Calculated properties

According to DD-r²SCANH, FrCs3CuBr3 (Amm2) has a computed band-gap energy of 3.82 eV. According to HSE06 hybrid DFT, a neutral vacant Ba site (Va(Ba)) in tetragonal Ba2Au5Ge3 (#115) (30-atom host supercell) has a density of electronic states g(E) within roughly 0.4 eV on either side of the Fermi level of 0.308 states/eV per atom. According to r2SCAN meta-GGA, monoclinic Ir3Se2Te4(110) (#12) (slab thickness = 7.7 Å) has a work function Φ of 5.17 eV. At the r2SCAN meta-GGA level, orthorhombic TiAl(010) (#51) (slab thickness = 5.8 Å) shows an average distance from each atom to its closest neighbor of 2.746 Å, a slab thickness d between the centres of the outermost atoms of 3.806 Å and a minimum distance between any two atoms of 2.725 Å. At the SCAN+rVV10 level, tetragonal TaNbPd(100) (#129) (slab thickness = 8.2 Å) shows a density of electronic states g(E) within roughly 0.2 eV on either side of the Fermi level of 0.883 states/eV per atom. At the MACE-MPA-0 (machine-learned potential) level, orthorhombic MgPb2S3 (#71) shows a lowest Γ-point phonon frequency excluding acoustic modes (imaginary reported as negative) of -108.8 cm^-1. At the MACE-MPA-0 (machine-learned potential) level, trigonal Co3AuSn2 (#164) shows a cell volume per atom of 14.8 Å3/atom. According to DFT (PBEsol), cubic In(001) (#213) (slab thickness = 4.0 Å) has a density of electronic states g(E) within roughly 0.2 eV on either side of the Fermi level of 0.530 states/eV per atom.